trigonal vanadium disulfide (P-3m1) | r²SCAN+rVV10 | density of electronic states g(E) within roughly 0.2 eV on either side of the Fermi level 0.671 states/eV per atom | Fermi-surface average of vF 3.451 10⁵ m/s
trigonal MoTaSTe3 (P3m1) | LDA | density of electronic states g(E) within roughly 0.2 eV on either side of the Fermi level 0.646 states/eV per atom
monoclinic GaAlO3 (Cm), +2% equibiaxial strain in (001) | MACE-MPA-0 (machine-learned potential) | E_strained − E_unstrained 8.970 meV/atom | mean in-plane stress (negative in compression) 6.852 GPa
monoclinic GeSiN2O (Cm), -1.2% strain applied along the [001] axis | PBEsol | maximum distance from Si to its first-shell neighbors 1.741 Å | average transverse strain 0.163 %